Calculated properties

Formula; Symmetry; System; Method; Remark; Result
the gas-phase dissociation AsH2(SMe) → AsH(SMe) + H; -; -; ωB97M-V//ωB97X-D3(BJ); not checked against measurements; bond dissociation energy at 0 K 2.84 eV
amorphous indium gallium zinc oxide with an atomic ratio of In:Ga:Zn = 1:4:1; -; "Zn atom (neighbours O at 1.91, 1.96 and 1.96 Å; nearest metal Ga at 2.61 Å; 4.74 Å from the defect) at an O vacancy holding one H (charge 0; as H on metal; the missing O was bonded to 1 In, 1 Ga and 2 Zn; nearest metals Zn at 1.7 Å, Zn at 1.9 Å, Ga at 2.2 Å, In at 2.4 Å and Ga at 3.5 Å)"; HSE06 on r2SCAN geometries; "not checked against measurements; a learned potential made the glass; the isotropic part lacks core polarization; this form is never the stable one in HSE06"; "isotropic ⁶⁷Zn hyperfine coupling 183 MHz; principal ⁶⁷Zn hyperfine value (smallest in size) 171 MHz; principal ⁶⁷Zn hyperfine value (middle in size) 172 MHz; principal ⁶⁷Zn hyperfine value (largest in size) 206 MHz"
gas-phase abstraction Ir(EtCp)(chd) + H → Ir(cyclo[C(CH2CH2)CHCHCHCH])(chd) + H2; -; chd: 1,3-cyclohexadiene; transition-state theory with Eckart tunneling on ωB97M-V//ωB97X-D3(BJ); not checked against measurements; "log10 of the reaction probability per collision (100 °C, high-pressure limit) -7.7; log10 of the reaction probability per collision (200 °C, high-pressure limit) -6.6; log10 of the reaction probability per collision (300 °C, high-pressure limit) -5.9; log10 of the reaction probability per collision (400 °C, high-pressure limit) -5.4"
substitutional silicon impurity on a host site 2.2 Å below the stepped (211) face of rhodium; -; -; r2SCAN+rVV10 on rescaled rev-vdW-DF2 geometries; "the same calculation in rev-vdW-DF2 missed its lab check on pure metals; the slab may have a lower magnetic state"; "substitution energy (Si taken from solid Si, Rh returned to solid Rh) -1.74 eV; segregation energy (from the like site 4.5 Å deep, negative if this site is favored) -0.53 eV"
alpha-Al2O3; R-3c; Fe on Al's site, charge -2, spin 3/2, about C3 symmetry, nucleus: O with 3 Al at 1.77 to 1.87 Å and 1 Fe at 2.02 Å, 2.02 Å from the atom with the most spin, mean of 3 alike; r2SCAN on HSE06 geometries; in a test radical the isotropic part was over 25% off the all-electron value; "isotropic ¹⁷O hyperfine coupling a -7.58 MHz; axial ¹⁷O hyperfine coupling b (A∥ = a + 2b) -1.61 MHz"
the gas-phase reaction SiCl3(CH2CH2CH3) + cyclo[OSiH2OSiH2OSiH2OSiH2] → SiCl2(CH2CH2CH3)(OSiH2OSiH2OSiH2OSiH2Cl); -; "second reactant: a molecular model of a siloxane ring of four Si; surface modeled: silica"; transition-state theory with Eckart tunneling on ωB97M-V//ωB97X-D3(BJ); "not checked against measurements; part of the path wasn't followed, so the barrier may be higher"; "log10 of the rate constant in cm³ molecule⁻¹ s⁻¹ (100 °C, high-pressure limit) -31.8; log10 of the rate constant in cm³ molecule⁻¹ s⁻¹ (200 °C, high-pressure limit) -28.6; log10 of the rate constant in cm³ molecule⁻¹ s⁻¹ (300 °C, high-pressure limit) -26.5; log10 of the rate constant in cm³ molecule⁻¹ s⁻¹ (400 °C, high-pressure limit) -25.0"
S substituting for Co at the coincidence interface of Si-terminated CoSi2(111) with β-Si3N4(0001); -; one solute atom per 0.49 nm², matched at 4:1 surface cells, rotated by 0°, Si3N4 strained by -1.2% and -1.2%; DFT (PBEsol); "not checked against measurements; an idealized interface, with no sites tried inside the Si3N4"; segregation energy from a substitutional site in bulk CoSi2 (negative if bound) (most stable site) -0.71 eV
monoclinic HfO2; #14; hafnium-site gold (Au_Hf), charge +2, spin 1/2, about C1 symmetry, nucleus: O with 1 Au at 2.01 Å and 2 Hf at 2.16 to 2.22 Å, 2.64 Å from the atom with the most spin; HSE06 hybrid DFT; -; net p spin on the atom (in its PAW sphere) 0.029 electrons